K2NiF4-type Ca2SiO4 in No. 139 was studied in r²SCAN, where its modulus of elasticity in shear equals 112 GPa and its elastic modulus equals 276 GPa. Experiment gives Ca2SiO4 (phase not stated) a Young's modulus of 140 GPa.